DFT results

ferroelectric orthorhombic HfO2(100) surface, slab thickness = 7.9 Å by GGA-PBE => electron affinity (EA) 2.88 eV [expt.: HfO2 (phase not stated): electron affinity 2.5 eV]
wurtzite InP [P63mc], neutral P vacancy, 36-atom cell, P-rich by MACE-MPA-0+D3(BJ) (machine-learned potential) => defect formation energy 1.80 eV
BaCdAsF(100) surface [P4/nmm], slab thickness = 6.6 Å by r²SCAN => electron affinity (EA) 2.71 eV
BiSbSe2Te [C2/m] by PBE+D3(BJ) => a-axis length 19.36 Å, unit cell dimension b 4.167 Å, c 7.234 Å, mass per unit volume 7.068 g/cm³, mean nearest-neighbour distance 2.887 Å, conventional unit-cell parameter β 97.07 degrees
rock salt YS by SCAN => density of states within about 0.4 eV of the Fermi energy 0.456 states/eV per atom
D022 TiAl3 [I4/mmm], (100) surface, 5.7 Å film by GGA-PBEsol => density of states within about 0.2 eV of the Fermi energy 0.883 states/eV per atom
ordered Hf0.5Zr0.5C [R-3m], neutral Zr vacancy, 28-atom supercell, elemental reference states by MACE-MPA-0 (machine-learned potential) => defect formation energy 7.79 eV
CdSn3O4 [Amm2], 2D sheet, 1 monolayer by PBE+D3(BJ) (remark: doubtful) => electron affinity (EA) 3.58 eV
Cs2AgInBrCl5 [I4mm] by MACE-MPA-0 (machine-learned potential) => VRH shear modulus G 8.34 GPa, VRH Young's modulus 22.19 GPa, ω_max(Γ) of the simulation cell 252.9 1/cm, formation energy referenced to the Fm-3m phases of Cs2AgInBr6 and Cs2AgInCl6 3.008 meV atom⁻¹, νH 0.330, polycrystalline longitudinal elastic wave velocity vl 2.893 km s⁻¹
IrO2 [Pa-3] by GGA-PBE => density of states within about 0.4 eV of the Fermi energy 0.625 states/eV per atom
As2S3, sheet by HSE => calculated band gap Eg 3.26 eV
MoAl5 [P6322] by GGA-PBE => density of states within about 0.4 eV of the Fermi energy 0.210 states/eV per atom